Computed values

formula & symmetry & system & functional & local spin population from Voronoi analysis [electrons] & s-projected spin magnetization within the atom's PAW sphere [electrons] & PAW-sphere p spin population of the atom [electrons] & atomic d spin population ρ$_d$ (PAW sphere) [electrons] \\
\hline
4H-SiC & P63mc & Al on Si's site next to Cl on C's site, 4H polytype, charge +1, spin 1/2, on the hexagonal site of C and the hexagonal site of Si, about Cs symmetry, nucleus: Si with 3 C at 1.83 Å, 1 Cl at 2.48 Å and 3 Si at 2.62 to 2.64 Å, with the most spin & HSE & 0.309 & 0.015 & 0.132 & 0.013 \\